Calculated properties

* TiNiO2F2 [I41md]: r2SCAN+U energy above the convex hull of competing phases 5 meV atom⁻¹
* FeLaO3 perovskite [Pnma], transition: Néel: r2SCAN+U fit to orders, Monte Carlo Néel temperature TN from a fit to the energies of magnetic orderings 615 K; vs experimental value: Néel temperature 750 K (perovskite, G-type)